Crystal  Symmetry  Case  Functional  Result
Ca3Cu2O4Cl2  I4/mmm  -  PET-OMat-S (machine-learned potential)  cell volume per atom 14.9 Å³ per atom
La3PdNi2  P4/mmm, tetragonal  -  r²SCAN+rVV10  E_f -0.36 eV per atom
PdGa2Br4Cl2  I4/mmm, tetragonal  -  r2SCAN meta-GGA  cell volume per atom 27.2 Å³ per atom
PtCo4  I4/m, tetragonal  -  r2SCAN meta-GGA  average DOS within approximately ±0.2 eV of the Fermi level 0.943 states/eV per atom; spin polarisation in the vicinity of the Fermi level -73.19 %; max. atomic spin moment m_s 1.928 μB
Cd5HgS3Te3  Cm, monoclinic  biaxially strained by -1.6% in the (001) plane  Stillinger-Weber (force field)  cell volume per atom 28.6 Å³ per atom
Mn2Ge  P63/mmc, hexagonal  AFM, alternating (11-20) planes  r2SCAN meta-GGA  average DOS within approximately ±0.4 eV of the Fermi level 0.666 states/eV per atom; max. atomic spin moment m_s 2.800 μB
MgCdZn2O4  Cmmm, orthorhombic  -  HSE06 hybrid DFT  calculated smallest valence-to-conduction band gap at the same k-point 2.528 eV
Pd6Se  R-3m, rhombohedral  -  DFT-LDA  calculated energy gap 0.00 eV